Calculated properties

a-SiO2 with 1.4 free OH/nm², one impact of a neutral 50 eV Ar atom, incident 30° off normal, on a line 1.65 Å from O 0.6 Å below the top and 1.90 Å from Si 1.2 Å below the top, slab at 0 K
functional: r²SCAN molecular dynamics
remark: not checked against measurements; one trajectory, not a mean; a learned potential made the glass
kinetic energy of the scattered Ar: 1.62 eV
energy ratio E_1/E_0 of the scattered Ar projectile: 3.2 %
angle between the outgoing direction of the reflected Ar and the surface normal: 29 °
scattering angle of reflected Ar relative to the incident direction: 121 °

H2O/Ir(211) with 1.6 acac nm⁻² preadsorbed, 1.82 nm² cell, acac: acetylacetonate
functional: rev-vdW-DF2
remark: this method missed its lab check on clean surfaces; the layer rearranges into a lower form than its reference; the search may have missed a lower arrangement of the layer
ΔE_ads (negative for stable adsorption): -0.82 eV